Within r2SCAN molecular dynamics, the recoil ejection of H2O from the surface of initially bare amorphous InGaZnO4, then with 7.7 HF per nm² added (H2O with 1 O-Zn bond to the surface given a translational kick straight out along the normal, its O starting 0.65 Å under the highest atom, in a 1.16 nm² cell at 0 K) (remark: not checked against measurements; may be off, as the trajectory didn't conserve energy well; a learned potential made the glass) is found to have an estimated outward kinetic energy E_k retained by H2O after ejection by a recoil of 1.765 eV of 0.09 eV.
Within r2SCAN molecular dynamics, the recoil ejection of H2O from the surface of rearranged form of amorphous Al2O3 with OH, then modified (added HF: 5.4 per nm²) (kick along the outward normal to the group H2O as a whole, which has no covalent bonds to the surface and whose O lies 0.96 Å below the highest atom, 1.11 nm² cell at 0 K) (remark: not checked against measurements; a learned potential made the glass) is found to have an estimated outward kinetic energy E_k retained by H2O after ejection by a recoil of 1.199 eV of 0.08 eV and an estimated outward kinetic energy E_k retained by H2O after ejection by a recoil of 1.998 eV of 0.84 eV.